{"formula": "Mn2AuN", "sg": "R-3m", "xc": "HISS", "largest on-site spin moment [μB]": 3.587}
{"formula": "Hf2TiVO8", "sg": "Pmmm", "xc": "DFT-r2SCAN", "largest on-site spin moment [μB]": 0.896}
{"formula": "BeLa3CrS7", "sg": "P63", "xc": "DFT (LDA)", "remark": "not the ground state", "largest on-site spin moment [μB]": 2.631}
{"formula": "LiSrCuF6", "sg": "P312", "xc": "DFT-PBEsol", "largest on-site spin moment [μB]": 1.129}
{"formula": "Np2NSb(11-20) surface", "sg": "R-3m", "case": "thickness t = 10.0 Å", "xc": "DFT-PBEsol", "remark": "doubtful: the result may have an error that comes from the set-up or the analysis", "largest on-site spin moment [μB]": 3.044}
{"formula": "FeZrF6", "sg": "Fm-3m", "xc": "DFT-r2SCAN", "largest on-site spin moment [μB]": 3.656}
{"formula": "Cs2Ni3S4(110) surface", "sg": "Fmmm", "case": "thickness t = 10.1 Å", "xc": "HISS", "largest on-site spin moment [μB]": 0.826}
{"formula": "MnSb4Se7", "sg": "C2/m", "case": "neutral O interstitial (O_i), 36-atom supercell", "xc": "DFT-PBEsol", "remark": "not the ground state", "largest on-site spin moment [μB]": 3.945}
{"formula": "Cs2KCr3Te6", "sg": "C2/m", "xc": "DFT (LDA)", "largest on-site spin moment [μB]": 3.096}
{"formula": "CaFeTeO6", "sg": "P312", "xc": "DFT (LDA)", "largest on-site spin moment [μB]": 1.686}
{"formula": "scheelite gadolinium vanadate", "xc": "optPBE-vdW", "largest on-site spin moment [μB]": 6.772}
{"formula": "Fe7Co2(10-10) surface", "sg": "P-3m1", "case": "thickness t = 3.4 Å", "xc": "DFT-PBEsol", "largest on-site spin moment [μB]": 2.832}
{"formula": "Y3Fe4B4C3", "sg": "I4/mmm", "xc": "DFT-HSE06", "largest on-site spin moment [μB]": 2.943}
{"formula": "Cs2NaTiF6(110) surface", "sg": "Fm-3m", "case": "thickness t = 6.2 Å", "xc": "DFT-HSE06", "largest on-site spin moment [μB]": 0.761}
{"formula": "CaMnF6", "sg": "Fm-3m", "xc": "DFT-r2SCAN", "largest on-site spin moment [μB]": 2.755}
{"formula": "CrGa2AlO6", "sg": "R3", "xc": "DFT (LDA)", "largest on-site spin moment [μB]": 2.978}